## SnGe7Se8 [Pm]
rev-vdW-DF2 results
computed largest gap near E_F: 0.792 eV
computed HOMO-LUMO energy gap ΔE_HL: 0.792 eV

## orthorhombic P₂Sc₃ [Pnma, #62], (010) face, d_slab = 5.6 Å
WC results
mean density of states in a window of roughly ±0.2 eV centred on E_F: 1.083 states/eV per atom

## orthorhombic AlNZr₃ [Cmcm, #63]
N12 results
mean density of states in a window of roughly ±0.4 eV centred on E_F: 0.588 states/eV per atom

## tetragonal Ag₂BaMg₆ [P4/mmm, #123], In substitutional on Mg (site 2 of 3), 2.08% In-doped
vdW-DF-cx results
mean density of states in a window of roughly ±0.4 eV centred on E_F: 0.498 states/eV per atom